compound & symmetry & system & method & remark & result \\
\hline
GaAs & F-43m & As knock-on, bonded to 4 Ga, 144-atom cell at 0 K, kicked along [-0.08 -1 -0.75], 33° from pointing at a bonded neighbour, on a line that passes 0.6 Å from the As atom 4.0 Å ahead, one trajectory after a recoil of 24.8 eV & r2SCAN molecular dynamics & - & excess potential energy over the defect-free crystal at t = 5.55 fs 1.23 eV; excess potential energy over the defect-free crystal at t = 8.46 fs 2.95 eV; excess potential energy over the defect-free crystal at t = 13.12 fs 6.52 eV; excess potential energy over the defect-free crystal at t = 18.35 fs 7.63 eV; excess potential energy over the defect-free crystal at t = 27.89 fs 5.86 eV; excess potential energy over the defect-free crystal at t = 40.5 fs 10.12 eV \\
SiO2 & - & O knock-on, α-quartz structure, bonded to 2 Si, 180-atom cell at 0 K, kicked along [-0.78 1 -0.22 -0.16], 89° from pointing at a bonded neighbour, on a line that passes 0.8 Å from the O atom 3.5 Å ahead, one trajectory after a recoil of 13.1 eV & DFT (r2SCAN) & not checked against measurements & maximum potential energy along the trajectory relative to the perfect crystal 11.15 eV \\
Al2O3 & - & recoiling Al atom, corundum structure, bonded to 6 O, 190-atom cell at 0 K, kicked about 3° off the line of one of its bonds, away from that neighbour, 14° from pointing at a bonded neighbour, 61° from the c axis, on a line that passes 0.5 Å from the O atom 1.9 Å ahead, one trajectory after a recoil of 29.7 eV & r2SCAN molecular dynamics & - & excess potential energy over the defect-free crystal at t = 3.92 fs 4.25 eV; excess potential energy over the defect-free crystal at t = 4.76 fs 6.84 eV; excess potential energy over the defect-free crystal at t = 7.77 fs 13.21 eV; excess potential energy over the defect-free crystal at t = 10.79 fs 9.31 eV; excess potential energy over the defect-free crystal at t = 16.36 fs 14.55 eV; excess potential energy over the defect-free crystal at t = 25.21 fs 18.93 eV \\
SiC & F-43m & C knock-on, bonded to 4 Si, 184-atom cell at 0 K, kicked about 3° off [-1-1-1], 3° from pointing at a bonded neighbour, on a line that passes 0.1 Å from the Si atom 1.9 Å ahead, one trajectory after a recoil of 46.9 eV & DFT (r2SCAN) & not checked against measurements & maximum potential energy along the trajectory relative to the perfect crystal 38.17 eV \\